Simulation summary

We ran MS-PBEl on MgSn2 [C2/m] (on the lattice of InSn2) and found that its calculated electronic band gap is 0.0 eV.

We ran DFT-r2SCAN on AlPd2Pt2 [#12] (on the lattice of Ni2Pt2Al) and found that its calculated electronic band gap is 0.0 eV.

We ran DFT-PBEsol on BiCa3H3Sb2Zn3 [#146] and found that its calculated electronic band gap is 0.8 eV.

When S [#63] is calculated with vdW-DF3-opt1, the lowest optical phonon frequency at Γ (imaginary shown as negative) is 65.20 cm^-1.

We ran DFT (LDA) on CsF6Os [#148] (-1.5% uniaxial strain along [1-100]) and found that its cell volume per atom is 15 Å^3/atom.

We ran SevenNet-l3i5 (machine-learned potential) on Ge6PdPtSr2 [#38] and found that its formation energy per atom is -0.6 eV per atom.

When I4InLi2Tl [#10] is calculated with MACE-MPA-0 (machine-learned potential), the formation energy per atom is -1.0 eV per atom.

When AuBrClCs4I [#10] is calculated with DFT-r2SCAN, the formation energy per atom is -1.6 eV per atom.